Calculations on TiVO4 (P-421m) (+2% uniaxial strain along [110]) with DFT (PBEsol) yield a lattice parameter along the a axis of 4.602 Å, a lattice parameter c of 5.743 Å, a calculated density of 4.446 g/cm³, an average nearest-neighbor distance of 1.874 Å, a shortest Ti nearest-neighbour distance of 1.869 Å and a distance from titanium to the furthest atom in its first coordination sphere of 2.078 Å.

Calculations on ordered In₀.₄Ga₀.₄Al₀.₂As (R3m) with DFT (PBEsol) yield a lattice parameter along the a axis of 4.127 Å, a lattice parameter c of 50.70 Å, a calculated density of 5.133 g/cm³, an average nearest-neighbor distance of 2.499 Å, a shortest As nearest-neighbour distance of 2.444 Å and a distance from arsenic to the furthest atom in its first coordination sphere of 2.633 Å.